SeSr4Te3 (space group Cmmm, orthorhombic) / PET-OMat-S (machine-learned potential) / cell volume per atom 36.3 Å3/atom
BaCrNiAs2 (space group I-4m2), at 12 GPa / DFT-PBEsol / frequency of the lowest Γ-point optical mode (negative values denote imaginary frequencies) 123.9 cm^-1
β-Ga2Se3 (space group Cc), +1.6% biaxial strain in the (001) plane / DD-r²SCANH / theoretical minimum vertical band gap 2.397 eV; vs experiment: unstrained Ga2Se3 (β, Cc): band gap = 1.98 eV (300 K, electrical)
LiO2RbZn (space group I-4m2, tetragonal) / DFT-PBEsol (remark: without LO-TO splitting) / ω_max(Γ) 523 cm^-1